Computed values

DFT (r2SCAN) predicts that Al2 Ga5 Sc5 (C2/m) has a Sc 3d orbital occupancy per atom of 1.9, an occupied Sc 3d band center relative to the Fermi level of -1.55 eV, a Ga 4s orbital occupancy per atom of 1.1, an occupied Ga 4s band center relative to the Fermi level of -6.53 eV, a Ga 4p orbital occupancy per atom of 2.5 and an occupied Ga 4p band center relative to the Fermi level of -2.63 eV. r²SCAN+rVV10 gives Bi1 Br1 Hg1 O2 (P2$_1$/m) an O 2p orbital occupancy per atom of 5.0, an O 2p-band center vs. VBM (occupied states) of -2.50 eV, a Br 4p orbital occupancy per atom of 5.5 and a Br 4p-band center vs. VBM (occupied states) of -1.99 eV. DFT (r2SCAN) predicts that Au1 Pb3 (I-42m) has an Au 5d orbital occupancy per atom of 9.6, an occupied Au 5d band center relative to the Fermi level of -4.67 eV, a Pb 6s orbital occupancy per atom of 1.8, an occupied Pb 6s band center relative to the Fermi level of -8.22 eV, a Pb 6p orbital occupancy per atom of 2.2 and an occupied Pb 6p band center relative to the Fermi level of -2.92 eV. r²SCAN+rVV10 gives C14H14Cl2N4O4 (P21/c) a C 2p orbital occupancy per atom of 2.5, a C 2p-band center vs. VBM (occupied states) of -5.61 eV, a H 1s orbital occupancy per atom of 0.6, a H 1s-band center vs. VBM (occupied states) of -6.87 eV, an O 2p orbital occupancy per atom of 4.6 and an O 2p-band center vs. VBM (occupied states) of -4.30 eV. DFT (r2SCAN) predicts that Ag1 Ga5 Sc3 (P-62m) has a Ga 4p orbital occupancy per atom of 2.5 and an occupied Ga 4p band center relative to the Fermi level of -3.52 eV. DFT (r2SCAN) predicts that Ir9 Ti1 V2 (P4/mmm) has a Ti 3d orbital occupancy per atom of 2.8, an occupied Ti 3d band center relative to the Fermi level of -2.82 eV, a V 3d orbital occupancy per atom of 3.8, an occupied V 3d band center relative to the Fermi level of -2.67 eV, an Ir 5d orbital occupancy per atom of 7.9 and an occupied Ir 5d band center relative to the Fermi level of -3.64 eV. DFT (r2SCAN) gives Ca2Pd4InGe3 (P-4m2) a Pd 4d orbital occupancy per atom of 9.3, an occupied Pd 4d band center relative to the Fermi level of -3.54 eV, an In 5s orbital occupancy per atom of 1.2, an occupied In 5s band center relative to the Fermi level of -5.83 eV, an In 5p orbital occupancy per atom of 2.2 and an occupied In 5p band center relative to the Fermi level of -3.28 eV. DFT (r2SCAN) predicts that ordered LaIn$_{0.75}$Ga$_{0.25}$ (P4/mmm) has a La 5d orbital occupancy per atom of 2.2, an occupied La 5d band center relative to the Fermi level of -1.79 eV, a La 4f orbital occupancy per atom of 0.1, an occupied La 4f band center relative to the Fermi level of -1.01 eV, an In 5s orbital occupancy per atom of 1.2 and an occupied In 5s band center relative to the Fermi level of -5.35 eV. DFT (r2SCAN) gives C2 Nb1 Sn2 Zr3 (P3m1) a Sn 5p orbital occupancy per atom of 2.7, an occupied Sn 5p band center relative to the Fermi level of -3.17 eV, a C 2p orbital occupancy per atom of 3.2 and an occupied C 2p band center relative to the Fermi level of -3.75 eV. DFT (r2SCAN) gives ordered PdGa$_{0.5}$Al$_{0.5}$ (P2$_1$) an Al 3p orbital occupancy per atom of 2.1 and an occupied Al 3p band center relative to the Fermi level of -3.97 eV. r²SCAN+U gives Cu3 Fe4 O24 P6 (P-1) an O 2p orbital occupancy per atom of 5.1 and an O 2p-band center vs. VBM (occupied states) of -3.20 eV. r²SCAN+rVV10 predicts that Tl2Au2P2Se6 (C2/m) has a Tl 6s orbital occupancy per atom of 2.0, a Tl 6s-band center vs. VBM (occupied states) of -4.41 eV, a Tl 6p orbital occupancy per atom of 1.0, an Au 5d orbital occupancy per atom of 9.6, an Au 5d-band center vs. VBM (occupied states) of -3.44 eV and a P 3p orbital occupancy per atom of 3.0. r²SCAN+rVV10 gives Na2AgInI6 (R3) an Ag 4d orbital occupancy per atom of 9.9, an Ag 4d-band center vs. VBM (occupied states) of -2.50 eV, an In 5s orbital occupancy per atom of 1.1, an In 5s-band center vs. VBM (occupied states) of -5.41 eV, an In 5p orbital occupancy per atom of 1.7 and an I 5p orbital occupancy per atom of 5.4. r²SCAN+U+rVV10 gives vivianite-type Co$_3$(PO$_4$)$_2$·8H$_2$O a Co 3d orbital occupancy per atom of 7.2, a Co 3d-band center vs. VBM (occupied states) of -2.55 eV, a H 1s orbital occupancy per atom of 0.4, a H 1s-band center vs. VBM (occupied states) of -8.23 eV, a P 3p orbital occupancy per atom of 1.1 and a P 3p-band center vs. VBM (occupied states) of -6.02 eV. DFT (r2SCAN) gives F6 K2 Pd1 Rb1 (P2$_1$/c) a Rb 4p orbital occupancy per atom of 6.0, a Rb 4p-band center vs. VBM (occupied states) of -9.42 eV, a K 3p orbital occupancy per atom of 6.0, a K 3p-band center vs. VBM (occupied states) of -12.05 eV, a Pd 4d orbital occupancy per atom of 7.9 and a Pd 4d-band center vs. VBM (occupied states) of -3.12 eV. r²SCAN+U predicts that F4 Fe1 Zn1 (Cmmm) has a Zn 3d orbital occupancy per atom of 10, a Zn 3d-band center vs. VBM (occupied states) of -5.64 eV, a Fe 3d orbital occupancy per atom of 6.1, a Fe 3d-band center vs. VBM (occupied states) of -3.31 eV, a F 2p orbital occupancy per atom of 5.8 and a F 2p-band center vs. VBM (occupied states) of -5.54 eV.